Task: estimate the r²SCAN+rVV10 result for the (110) facet of Li2NaAsO4 in Pmn2_1 (8.4 Å thin film).
Answer: ionization potential 5.76 eV

Task: estimate the LDA result for an isolated sheet of PtLi2Br6 in P-31m (thickness of 3 layers).
Answer: ionization potential 7.08 eV

Task: estimate the r²SCAN result for the (010) facet of HfCu2Ba2S5 in C2/m (7.8 Å thin film).
Answer: ionization potential 4.27 eV

Task: estimate the r²SCAN result for the (100) facet of Cs2TeCl4Br2 in I4/mmm (11.3 Å thin film).
Answer: ionization potential 6.52 eV

Task: estimate the r²SCAN result for the (100) facet of InBaP in Pnma (3.8 Å thin film).
Answer: ionization potential 3.16 eV

Q: What does PBEsol give for the (010) facet of AlGaPSb in Cm (6.1 Å thin film)?
A: The ionization potential is 5.19 eV.

Task: estimate the HSE06 result for the (010) facet of TaYbO4 in P2/c (5.3 Å thin film) (remark: 4f levels left out).
Answer: ionization potential 8.93 eV

Task: estimate the TASK result for the (110) facet of RbPS3 in Immm (10.7 Å thin film).
Answer: ionization potential 5.48 eV

Q: What does LDA give for a neutral chlorine monovacancy (V_Cl) in a sheet of Pb2CaO2Cl2 (supercell size: 35 atoms) (remark: doubtful)?
A: The ionization potential is 3.91 eV.

Q: What does HISS give for the (100) facet of NiRb2Br5 in I4mm (14.9 Å thin film)?
A: The ionization potential is 7.36 eV.

Task: estimate the LDA result for the (010) surface of InGa2PSb2 in Cm (4.2 Å film).
Answer: ionization potential 5.06 eV

Q: What does PBEsol+D3(BJ) give for an isolated sheet of BiSeBr in P6_3mc (thickness of 3 layers) (remark: doubtful)?
A: The ionization potential is 6.28 eV.

Task: estimate the TM result for the (11-20) facet of Al3GaP3As in P3m1 (3.9 Å thin film).
Answer: ionization potential 5.90 eV

Q: What does LDA give for an isolated sheet of WO2Cl2 in Cc (thickness of 2 layers)?
A: The ionization potential is 7.89 eV.

Task: estimate the PBEsol result for the (010) surface of YNbO4 in P2/c (10.8 Å film).
Answer: ionization potential 7.06 eV

Q: What does r²SCAN+rVV10 give for the (100) surface of Ga2BN2P in Imm2 (9.6 Å film)?
A: The ionization potential is 5.55 eV.